Computed values

Task: estimate the LDA result for CaGa2As2 (#194).
Answer: computed gap between filled and empty levels 0.000 eV

Q: What does r2SCAN+SOC give for the (110) SrAg2Al2 surface (#129) (4.4-Å-thick slab) (remark: doubtful)?
A: The density of states within about 0.2 eV of the Fermi level is 0.435 states/eV per atom.

Q: What does r2SCAN give for a neutral Si vacancy in BaMg4Ge2Si (P4/mmm) (32-atom cell)?
A: The density of states within about 0.4 eV of the Fermi level is 0.218 states/eV per atom.

Q: What does r2SCAN give for the (100) SrAg4 surface (#139) (6.4-Å-thick slab)?
A: The surface energy is 0.8 J/m2.

Q: What does HSE06 give for Ta5GaSi2 (#140)?
A: The density of states within about 0.4 eV of the Fermi level is 0.203 states/eV per atom.

Task: estimate the vdW-DF-C09 result for a film, in (100) orientation, of Sc2Au2Zn3 (film thickness ~9 Å, plane indexed on the ordered lattice).
Answer: computed band gap 0.0 eV

Task: estimate the HSE06 result for a neutral H interstitial in BaZrSiO5 (C2/c) (32-atom cell, from the pure elements).
Answer: formation energy 2.7 eV

Q: What does r2SCAN give for a film, in (010) orientation, of AgInTiS3 (around 8 Å in thickness, indices relative to the ordered structure's axes, outermost In exchanged for Hg)?
A: The work function is 5.0 eV.

Task: estimate the r2SCAN result for an Al_Si center (next to 4 Hf, 4 Nb and 1 Zr) in HfZrNb2Si2 (#107) (substitution level 1/10).
Answer: substitution energy 1.4 eV

Q: What does LDA give for Rh8Sn (#139)?
A: The density of states within about 0.2 eV of the Fermi level is 1.586 states/eV per atom.

Task: estimate the TM result for Zr3CoPtNiAl3 (#143).
Answer: density of states within about 0.4 eV of the Fermi level 0.484 states/eV per atom

Q: What does r2SCAN+rVV10 give for Li2RuBr6 (#148)?
A: The largest spin moment on one atom is 1.430 μB.

Task: estimate the optPBE-vdW result for a neutral Ni-on-Pt antisite (site 3 of 3) in La2Pt4NiGa3 (P-4m2) (30-atom cell).
Answer: density of states within about 0.4 eV of the Fermi level 0.639 states/eV per atom

Q: What does LDA give for the (010) Zr2S3 surface (#12) (16.1-Å-thick slab)?
A: The density of states within about 0.2 eV of the Fermi level is 0.425 states/eV per atom.

Task: estimate the PBEsol result for a (10-10) film of MgPdGa (about 8 Å thick (on the ordered crystal's own axes), with Y for the outermost Ga).
Answer: density of states within about 0.2 eV of the Fermi level 0.545 states/eV per atom

Q: What does HSE06 give for the (10-10) surface of Cu7Zn2 (P-62m) (18.0 Å film)?
A: The work function is 4.5 eV.

Task: estimate the r2SCAN+D3(BJ) result for Ca2GeP2 (#36).
Answer: formation energy -1.0 eV/atom

Q: What does HSE06 give for SrMg2Au (#63) (remark: doubtful: it includes the strain energy of another functional's geometry)?
A: The formation energy is -0.5 eV/atom.

Task: estimate the HSE06 result for a Ca_Mg center in Mg2Pt6B (#225) (substitution level 1/8).
Answer: density of states within about 0.4 eV of the Fermi level 0.373 states/eV per atom

Q: What does r2SCAN+rVV10 give for rhombohedral Bi2Se3 (#166)?
A: The computed widest gap near the Fermi level is 0.600 eV and the computed gap between filled and empty levels is 0.600 eV.
Experiment gives it a band gap of 0.28 eV (tetradymite type).

Q: What does r2SCAN give for a neutral V_K center in K2MgCoH6 (#147) (vs. pure elements, 30 atoms/cell)?
A: The formation energy is 0.5 eV.

Task: estimate the HSE06 result for the (110) Zr3Fe2Ir surface (#123) (9.0-Å-thick slab).
Answer: computed band gap 0.0 eV

Q: What does r2SCAN+rVV10 give for a neutral S vacancy (site 2 of 3) in Ti3InS6 (P-3m1) (30-atom cell)?
A: The mean outward shift of the defect site's first shell of neighbours is 0.300 Å and the largest shift of a host atom is 0.323 Å.

Task: estimate the HSE06 result for a neutral V_Pb center (next to 1 Se and 5 Te) in Pb5CdSe3Te3 (#1) (vs. pure elements, 24 atoms/cell) (remark: doubtful: it includes the strain energy of another functional's geometry).
Answer: formation energy 2.1 eV

Task: estimate the PET-OMat-S (machine-learned potential) result for a Sr_K center (12-fold site) in K8Na3Tl13 (#166) (substitution level 1/8).
Answer: substitution energy -0.2 eV

Q: What does LDA give for a neutral V_Nb center in Ta4NbMo3 (#47) (vs. pure elements, 32 atoms/cell) (remark: doubtful: it includes the strain energy of another functional's geometry)?
A: The formation energy is 3.7 eV.

Task: estimate the PBEsol result for the (100) HfPd5Cu2 surface (#139) (6.0-Å-thick slab).
Answer: surface energy 2.0 J/m2

Q: What does r2SCAN give for Sc substituting for V (12-fold site) in V3B2 (P4/mbm) (1 in 18)?
A: The lattice constant a is 5.748 Å, the lattice constant c is 3.023 Å, the mean distance from the doped site to its 12 nearest neighbours is 2.560 Å and the change in volume per atom is 2.220 %.

Task: estimate the GW (G₀W₀@r2SCAN) result for a vanadium-for-Ta substitution in thoreaulite (Ta2SnO6) (25% V doping).
Answer: computed widest gap near the Fermi level 2.778 eV and computed gap between filled and empty levels 2.778 eV

Task: estimate the r2SCAN result for the (11-20) Co3Ni2 surface (#166) (4.9-Å-thick slab).
Answer: surface energy 2.6 J/m2

Task: estimate the r2SCAN+rVV10 result for a nanosheet of PbAt2 (#186) (N = 2 layers).
Answer: electron affinity 3.8 eV

Q: What does PBEsol give for Al2S2Se (#109)?
A: The volume is 24 Å³/atom.